According to LDA, a (100)-oriented surface of tetragonal CdHg4SSe4 (I-4m2) (8.6 Å slab) (remark: doubtful: it includes the strain energy of another functional's geometry) has a surface energy of 0.32 J/m².
At the GGA-PBEsol level, a mercury substitutional on gallium in hexagonal Ti2GaN (P63/mmc) (1 of 8 replaced) shows a density of states within about 0.4 eV of the Fermi level of 0.434 states/eV per atom.